Calculated properties

r²SCAN predicts that the 48 Ga atoms in amorphous Ga-Zn oxide (Ga:Zn = 2:1) (defect-free, quenched sample 6) (remark: not checked against measurements; a learned potential made the glass) has a mean initial-state Ga 1s BE shift of the 39 atoms with 4 O nearest neighbors (vs. the overall Ga mean) of 0.00 eV and a mean initial-state Ga 1s BE shift of the 8 atoms with 5 O nearest neighbors (vs. the overall Ga mean) of -0.05 eV.